Calculated properties

With DFT-PBEsol, we obtain for hexagonal Mn₃N(11-20) (P-6m2) (film 5.1 angstroms in thickness) (remark: doubtful) a density of states within about 0.2 eV of the Fermi level of 1.053 states/eV per atom, a spin polarisation near the Fermi level of 0.06 % and a largest spin moment on one atom of 2.960 μB.
With DFT-HSE06, we obtain for the V_S× defect (next to 1 Nb and 2 Zr) in rhombohedral Zr₃NbS₈ (R-3m) (periodic cell with 24 atoms) (remark: doubtful: the cell, or its vacuum, may be too small for this result) a density of states within about 0.4 eV of the Fermi level of 0.309 states/eV per atom.
Calculations on a two-dimensional (2D) nanosheet of monoclinic ordered GaTe₀.₃₇₅Se₀.₆₂₅ (Cm) (2-layer stack) with r2SCAN+rVV10 yield a cleavage energy of 0.27 J/m².
Calculations on monoclinic Cs₄LiAg₃Ti₂Te₈ (C2) with DFT-r2SCAN (remark: doubtful: it includes the strain energy of another functional's geometry) yield an energy of mixing from Cs2Li2TiTe4 and Cs2Ag2TiTe4 in the C222 structure of 0.414 meV/atom.
Calculations on Pb4GeTe5 (I4) with PET-MAD-S 1.6 (machine-learned potential) yield a volume of 33.8 Å³ per atom.
Calculations on the Y_La defect in tetragonal La₂Au₂Ga (P4/mbm) (1/12 substitution) with DFT-r2SCAN yield a density of states within about 0.4 eV of the Fermi level of 0.660 states/eV per atom.
With TM, we obtain for hexagonal ordered ZnW₀.₅Mo₀.₅N₂(11-20) (P-6m2) (film 5.8 angstroms in thickness) (remark: doubtful: it includes the strain energy of another functional's geometry) a surface energy of 2.93 J/m².
With DFT-PBEsol, we obtain for the Co_Ni defect (4-fold site) in orthorhombic Y₂IrNi₃Ga₄ (C222) (1/9 substitution) a lattice constant a of 5.736 Å, a lattice constant b of 5.746 Å, a lattice constant c of 9.765 Å, a mean distance from the doped site to its 4 nearest neighbours of 2.408 Å and a change in volume per atom of 0.144 %.
Calculations on CaAl2Si2-type BaMg₂As₂(11-20) (film 8.9 angstroms in thickness) with DFT-PBEsol yield an electron affinity of 2.85 eV.
Calculations on the Ga_Zn defect in tetragonal BaAg₂Zn₂ (I4/mmm) (1/10 substitution) with DFT-HSE06 yield a density of states within about 0.4 eV of the Fermi level of 0.427 states/eV per atom.
Calculations on Cd substituting for Sb in HfPdSb (Pnma) (1 in 8) with TM yield a density of states within about 0.4 eV of the Fermi level of 0.436 states/eV per atom.
With DFT-r2SCAN, we obtain for tetragonal CeCuOTe (P4/nmm) a density of states within about 0.2 eV of the Fermi level of 0.541 states/eV per atom, a spin polarisation near the Fermi level of 99.95 % and a largest spin moment on one atom of 0.940 μB.
With r2SCAN+rVV10, we obtain for the Hᵢ× defect in rhombohedral MnV₂ZrO₆ (R3) (40-atom cell, μi = μi(pure element)) (remark: doubtful: it includes the strain energy of another functional's geometry) a formation energy of 0.84 eV.
With DFT-HSE06, we obtain for the (110) surface of BaCaAu2 (Fm-3m) (10.7 Å film) a theoretical band gap of 0.00 eV.
Calculations on tetragonal Rb₂HgGeSe₄(100) (I-4) (film 11.6 angstroms in thickness) with DFT-HSE06 yield a mean distance to the nearest neighbour of 2.657 Å, a distance between the film's outermost nuclei of 10.78 Å and a shortest distance between two atoms of 2.275 Å.
Calculations on the Cl_S defect (7-fold site) in orthorhombic Na₂PtS₂ (Cmc2₁) (1/12 substitution) with SevenNet-0 (machine-learned potential) yield a substitution energy of -0.29 eV.
With PET-OMat-S (machine-learned potential), we obtain for BaSrVO4 (Cmcm) a bulk modulus of 97 GPa.
With HISS, we obtain for the (100) surface of Ag8Sn3 (C2/m) (9.1 Å film) (remark: doubtful: it includes the strain energy of another functional's geometry) a surface energy of 0.80 J/m².
Calculations on the Y_Mg defect in orthorhombic Mg₂PN₃ (Cmc2₁) (1/16 substitution) with N12 (remark: doubtful: differences from other cells or methods may come from unequal k-meshes, smearings or other settings) yield a largest spin moment on one atom of 0.380 μB.
With DFT-HSE06, we obtain for the Pt_Fe defect (14-fold site) in tetragonal Fe₄Al₃B₂ (P4/mmm) (1/16 substitution) a density of states within about 0.4 eV of the Fermi level of 0.089 states/eV per atom.
With DFT-PBEsol, we obtain for rhombohedral ordered Hg₀.₂Zn₀.₈Te (R3m) an electron effective mass of 0.05 electron masses.
Calculations on K2Na2HgAs2 (R-3m) with DFT-r2SCAN yield a volume of 33.4 Å³ per atom.
With DFT-r2SCAN, we obtain for orthorhombic MgZn₂S₂Se(010) (Imm2) (film 11.8 angstroms in thickness) an ionization energy of 6.23 eV.
With BEEF-vdW, we obtain for the Cu_Ni defect in tetragonal MnFe₂Ni (P4mm) (1/9 substitution) (remark: doubtful: it includes the strain energy of another functional's geometry) a substitution energy of 0.14 eV.
Calculations on Li4Rh2AlGa (P-4m2) with DFT-r2SCAN yield a density of states within about 0.4 eV of the Fermi level of 0.289 states/eV per atom and an energy of mixing from Li2RhGa and Li2RhAl in the F-43m structure of -1.350 meV/atom.
Calculations on the Fe_Mn× defect (next to 4 Fe and 4 Mn) in cubic Mn₂FeSn (F-43m) (periodic cell with 32 atoms) with DFT-r2SCAN yield a density of states within about 0.4 eV of the Fermi level of 0.831 states/eV per atom, a spin polarisation near the Fermi level of -53.13 %, a net spin moment of the cell of 74.35 μB and a largest spin moment on one atom of 3.676 μB.
With DFT-HSE06, we obtain for the P_Cu defect in orthorhombic Ca₂CuO₃ (Immm) (1/5 substitution) a density of states within about 0.4 eV of the Fermi level of 0.096 states/eV per atom.
Calculations on the (110) surface of MnRhNiGa (F-43m) (6.2 Å film) with DFT-r2SCAN yield a density of states within about 0.2 eV of the Fermi level of 0.492 states/eV per atom, a spin polarisation near the Fermi level of -10.69 % and a largest spin moment on one atom of 4.191 μB.
With DFT-r2SCAN, we obtain for monoclinic RaCoN₃ (C2/m) a volume of 19.8 Å³ per atom.
Calculations on the (010) surface of Au7Ag5 (C2/m) (4.3 Å film) with DFT-HSE06 (remark: doubtful: it includes the strain energy of another functional's geometry) yield a surface energy of 1.01 J/m².
With DFT-HSE06, we obtain for the (100) surface of InGa2AlO6 (C2/c) (9.3 Å film) a theoretical band gap of 4.19 eV.
With DFT-PBEsol, we obtain for the Mn_Zn defect in kesterite-type Cu₂ZnGeS₄ (1/5 substitution) a net spin moment of the cell of 5 μB and a largest spin moment on one atom of 3.938 μB.